Simulation summary

one-shot HSE06 on r2SCAN+rVV10 orbitals and geometries gives a free-standing (-101) film of 8 cation layers cut from monoclinic (P21/c) Hf0.5Zr0.5O2 (Hf and Zr in alternate planes, with 3 H2O taken up on each face per 35 Å² cell) (remark: not checked against measurements) an energy relative to the bulk monoclinic (P21/c) phase and free H2O at 0 K of -55.7 meV per cation.